Simulation summary

[PBEsol+SOC] trigonal Sc₃UCo₆Ge₂ (P3m1), +3% (0001) biaxial strain: DOS within ~0.4 eV of E_F = 1.042 states/eV per atom, energy difference ΔE with respect to the unstrained lattice = 20.76 meV atom⁻¹, average in-plane stress (σ_xx + σ_yy)/2 (tensile > 0) = 7.664 GPa
[HSE06 hybrid DFT] GdNbO4 (C2/c), +1% biaxial strain in the (001) plane: maximum spin magnetic moment on a single atom = 6.943 μ_B
[PET-OMAD-S (machine-learned potential)] tetragonal SrZn₃Ga (I4mm) (remark: without LO-TO splitting): highest-frequency Γ mode without LO–TO splitting = 187 1/cm
[PET-MAD-S 1.6+D3(BJ) (machine-learned potential)] monoclinic C₆Br₆ (P2₁/c): average volume per atom = 21.6 Å³/atom
[r²SCAN+rVV10] tetragonal NiPd₅Si₃ (I-4m2), -1.5% axial strain in the [100] direction: DOS within ~0.2 eV of E_F = 0.497 states/eV per atom, energy difference ΔE with respect to the unstrained lattice = 1.367 meV atom⁻¹, uniaxial stress (tension positive) = -0.416 GPa
[r2SCAN meta-GGA] cubic FeIr₂Ga (Fm-3m), under 6 GPa (remark: doubtful): Voigt–Reuss–Hill shear modulus = 87.96 GPa, isotropic Young's modulus in the Voigt–Reuss–Hill (VRH) scheme = 238.9 GPa, single-crystal elastic constant C11 = 338.4 GPa, Poisson's ratio (Hill) = 0.358, polycrystalline longitudinal elastic wave velocity v_l = 5.021 km/s, transverse elastic wave velocity in the polycrystal = 2.360 km/s
[r2SCAN meta-GGA] tetragonal Al₄CN₂O (I-42m): average volume per atom = 10.8 Å³/atom
[WC] Rb2KAu3Bi2 (R-3m), +3% shear strain between [0001] and [11-20]: directional harmonic mean hole mass ⟨1/m_h*⟩⁻¹ = 0.374 m₀